DFT results

rev-vdW-DF2 with HSE06 band edges run on zinc-blende InSb in F-43m, As on Sb's site, with the pure elements as reservoirs (remark: an unsure finite-size correction; not checked against measurements) finished: defect formation energy E^f for a mid-gap Fermi level = -0.28 eV, stable charge state q at midgap EF = 0.00 e
r²SCAN+rVV10 run on H2O2 adsorbate on a clean TiSi2(001) substrate (C54 phase), adsorbed as the whole molecule, 0.64 per square nanometre (remark: the thin slab distorts; the surface is metastable, as it has a lower form; at best metastable, as a reacted form is lower in r2SCAN+rVV10) finished: net charge of the adsorbed species by Bader partitioning = -0.13 e, ΔWF on adsorption = 0.08 eV
binary-encounter-Bethe (BEB) theory on Hartree-Fock orbitals with an ωB97M-V threshold run on gaseous GeF3Cl, name: chlorotrifluorogermane (remark: not checked against measurements) finished: electron-impact ionization rate constant (Maxwellian EEDF, Te = 2 eV) = 3.4e-17 m³/s, electron-impact ionization rate constant (Maxwellian EEDF, Te = 3 eV) = 4.7e-16 m³/s, electron-impact ionization rate constant (Maxwellian EEDF, Te = 5 eV) = 4.8e-15 m³/s, electron-impact ionization rate constant (Maxwellian EEDF, Te = 10 eV) = 3.5e-14 m³/s
DFT-HSE06 run on wurtzite aluminium nitride in P63mc, Zn on the Al site, energetically preferred configuration in each charge state (remark: not checked against measurements) finished: (0/-1) charge transition level above the VBM at -1.5% hydrostatic volume change = 0.904 eV, (0/-1) charge transition level above the VBM at +1.5% hydrostatic volume change = 0.903 eV, (0/-1) charge transition level above the VBM at -2% biaxial strain in the (001) plane = 0.962 eV, (0/-1) charge transition level above the VBM at +2% biaxial strain in the (001) plane = 0.810 eV, (0/-1) charge transition level above the VBM at -1% strain under uniaxial stress along [100], most favorable defect orientation = 0.920 eV, (0/-1) charge transition level above the VBM at +1% strain under uniaxial stress along [100], most favorable defect orientation = 0.885 eV
r²SCAN with half a core hole run on amorphous multicomponent oxide with In, Ga and Zn cations in a mole ratio of 1:2:1, O atom (neighbours Ga at 1.82 Å (which has 4 O), In at 2.06 Å (4 O), In at 2.24 Å (5 O); 3.21 Å from the defect) at an O vacancy (charge +2; the missing O was bonded to 2 Ga and 1 Zn; nearest metals Zn at 2.1 Å, Ga at 2.7 Å, Ga at 2.9 Å, Ga at 3.3 Å and Ga at 3.3 Å), 1 eV broadening, energies calibrated against the measured ZnO peak (remark: not checked against measurements; a learned potential made the glass; includes a lasting rearrangement of the glass) finished: O K-edge XANES peak height (absolute cross section, peak 1 of 2) = 0.75 Mb, X-ray absorption cross-section σ at the 2nd of 2 O K-edge peaks = 1.08 Mb
ωB97M-V//ωB97X-D3(BJ) run on CF2Cl⁻ formation by electron attachment to gas-phase CF3Cl with loss of a neutral fluorine atom (remark: not checked against measurements) finished: thermodynamic threshold (T = 0 K) = 3.21 eV
DFT-r2SCAN run on polar orthorhombic (Pca21) Hf0.5Zr0.5O2 with Si on 6.25% of the cation sites, stress-free, one Hf15Zr15Si2O64 SQS, homogeneous ferroelectric reversal, oxygen shifting across the cation planes via the Pbcm phase (remark: the same calculation in r2SCAN+rVV10 missed its lab check; real films switch at far lower fields) finished: intrinsic switching field from the maximum slope of the energy path, forward = 20.1 MV/cm, theoretical intrinsic coercivity from the steepest slope of the polarization-reversal path, backward = 19.5 MV/cm
vdW-DF2 run on Co(CO)3(NO) adsorbed on bare Rh(111), coverage 1.01 per nm², intact (remark: at best metastable, as a reacted form is lower in r2SCAN+rVV10) finished: min. d(C–Rh), adsorbate C to surface Rh = 1.94 Å